| compound | system | theory | remark | forward activation barrier from the adsorbed reactant [eV] |
|---|---|---|---|---|
| Ru(acac)3* → Ru(CH₃C(O)CHC(CH₂)O)(acac)2* + H* on Ru(0001) | acac: acetylacetonate | r²SCAN+rVV10//rev-vdW-DF2 | the same calculation in rev-vdW-DF2 missed its lab check; an adsorbed state has a lower form, perhaps behind a barrier | 0.05 |
| BH₂* dissociation to BH* + H* at the (110) surface of molybdenum | - | r²SCAN+rVV10//rev-vdW-DF2 | the same calculation in rev-vdW-DF2 missed its lab check | 0.40 |